First-principles data

DFT (r2SCAN) run on AlN (aluminum nitride) [No. 186], ordered alloy formed by replacing 1 out of every 4 Al atoms with Y, wurtzite, charge-neutral Al3YN4 supercell, space group P3m1, Y occupying entire (0001) planes, uniaxial tension along [0001], other stress components relaxed finished: d_min(Y–N) at peak stress (neighbor pairs of the unstrained lattice) = 2.15 Å, length of the longest original Y–N bond at the stress maximum = 2.89 Å, d_min(Al–N) at peak stress (neighbor pairs of the unstrained lattice) = 1.93 Å, length of the longest original Al–N bond at the stress maximum = 2.15 Å